DFT results

Experiment gives CaAl2O4 (P21/c) a density of 2.98 g/cm³ (printed as relative density). When CaAl2O4 (space group P21) is calculated with r2SCAN, the density ρ is 2.94 g cm⁻³, the energy relative to the most stable decomposition products is 16 meV/atom and the cohesive energy (E_coh) is 6.26 eV atom⁻¹.
We ran r2SCAN on Ba2GdO4 (space group I4/mmm) and found that its density ρ is 6.35 g cm⁻³, its energy relative to the most stable decomposition products is 86 meV/atom, its cohesive energy (E_coh) is 5.67 eV atom⁻¹ and its Fermi-level density of states is 0.65 per eV per atom.
When Fe13Ge2 (space group C2/m) is calculated with r2SCAN, the density ρ is 8.09 g cm⁻³, the energy relative to the most stable decomposition products is -2 meV/atom, the cohesive energy (E_coh) is 4.62 eV atom⁻¹ and the Fermi-level density of states is 0.51 per eV per atom.
When Ti3PbC2 (space group P63/mmc) is calculated with r2SCAN, the density ρ is 7.58 g cm⁻³, the energy relative to the most stable decomposition products is -17 meV/atom, the cohesive energy (E_coh) is 6.15 eV atom⁻¹ and the Fermi-level density of states is 0.34 per eV per atom.
When SrRhGa4Ge2 (space group P4/mmm) is calculated with r2SCAN, the density ρ is 6.61 g cm⁻³, the energy relative to the most stable decomposition products is 27 meV/atom, the cohesive energy (E_coh) is 3.75 eV atom⁻¹ and the Fermi-level density of states is 0.23 per eV per atom.
When Nb4AlSnC2 (space group P-6m2) is calculated with r2SCAN, the density ρ is 7.39 g cm⁻³, the energy relative to the most stable decomposition products is 17 meV/atom, the cohesive energy (E_coh) is 6.50 eV atom⁻¹ and the Fermi-level density of states is 0.45 per eV per atom.
We ran r2SCAN+rVV10 on Na2PbI4 (space group Cmmm) and found that its density ρ is 4.83 g cm⁻³, its energy relative to the most stable decomposition products is 2 meV/atom and its cohesive energy (E_coh) is 2.75 eV atom⁻¹.
In the lab, Ir3Si2 (hexagonal, P63/mmc) shows a density of 15.22 g/cm³. We ran r2SCAN on Ir3Si2 (space group P-6m2) and found that its density ρ is 14.02 g cm⁻³, its energy relative to the most stable decomposition products is 498 meV/atom, its cohesive energy (E_coh) is 6.32 eV atom⁻¹ and its Fermi-level density of states is 0.66 per eV per atom.
We ran r2SCAN on Mg15ZrSi16O48 (space group Cmm2) and found that its density ρ is 4.20 g cm⁻³, its energy relative to the most stable decomposition products is 298 meV/atom and its cohesive energy (E_coh) is 5.81 eV atom⁻¹.
We ran r2SCAN on TaPd5Au2 (space group I4/mmm) and found that its density ρ is 14.59 g cm⁻³, its energy relative to the most stable decomposition products is -8 meV/atom, its cohesive energy (E_coh) is 4.73 eV atom⁻¹ and its Fermi-level density of states is 0.37 per eV per atom.
We ran r2SCAN+rVV10 on Co3PdTe8 (space group C2/m) and found that its density ρ is 7.81 g cm⁻³, its energy relative to the most stable decomposition products is 16 meV/atom, its cohesive energy (E_coh) is 3.50 eV atom⁻¹ and its Fermi-level density of states is 0.39 per eV per atom.
When Mo3Al (Pm-3n) is measured, the density is 8.619 g/cm³ (X-ray). When A15 Mo3Al (space group Pm-3n) is calculated with r2SCAN, the density ρ is 8.64 g cm⁻³, the energy relative to the most stable decomposition products is -128 meV/atom, the cohesive energy (E_coh) is 5.38 eV atom⁻¹ and the Fermi-level density of states is 0.43 per eV per atom.
We ran r2SCAN on CaMgPd (space group Pnma) and found that its density ρ is 4.23 g cm⁻³, its energy relative to the most stable decomposition products is -22 meV/atom, its cohesive energy (E_coh) is 3.23 eV atom⁻¹ and its Fermi-level density of states is 0.40 per eV per atom.
When Sc2AgSe (space group P6_3/mmc) is calculated with r2SCAN, the density ρ is 5.41 g cm⁻³, the energy relative to the most stable decomposition products is 134 meV/atom, the cohesive energy (E_coh) is 4.28 eV atom⁻¹ and the Fermi-level density of states is 0.59 per eV per atom.
In the lab, TiC (Fm-3m) shows a cohesive energy of 328 kcal/mol. In the lab, TiC (face-centred cubic, Fm-3m) shows a density of 4.93 g/cm³ (298 K). We ran r2SCAN on rock-salt titanium(IV) carbide (no spin) and found that its density ρ is 4.91 g cm⁻³, its cohesive energy (E_coh) is 7.13 eV atom⁻¹ and its Fermi-level density of states is 0.124 per eV per atom.
We ran r2SCAN on Wadsley–Roth Nb9VO25 and found that its density ρ is 4.49 g cm⁻³, its energy relative to the most stable decomposition products is -8 meV/atom and its cohesive energy (E_coh) is 6.68 eV atom⁻¹.